First-principles data

With HSE06, we obtain for Mg_Al-Vac_Al in alpha-Al2O3 (energetically preferred configuration in each charge state) (remark: the spin is unsure; the supercell may bias an open shell's anisotropy; not checked against measurements) a lowest eigenvalue of the elastic dipole tensor in charge state -1, with the Fermi level at the VBM (positive for lattice expansion) of -1.8 eV, a middle eigenvalue of the elastic dipole tensor, charge state -1, EF at the valence band maximum (positive for lattice expansion) of 13.2 eV and a highest principal component of the elastic dipole tensor, P_max (charge state -1, Fermi level at the valence band maximum, positive for expansion of the host) of 21.1 eV.
Calculations on As on Si's site next to Ga on Si's site in alpha-quartz SiO2 (P3221) (in its lowest form at each charge) with HSEsol (remark: the pair may not be bound; not checked against measurements) yield a lowest eigenvalue of the elastic dipole tensor in charge state -2, with the Fermi level at the VBM (positive for lattice expansion) of -1.6 eV, a middle eigenvalue of the elastic dipole tensor, charge state -2, EF at the valence band maximum (positive for lattice expansion) of 3.0 eV and a highest principal component of the elastic dipole tensor, P_max (charge state -2, Fermi level at the valence band maximum, positive for expansion of the host) of 13.7 eV.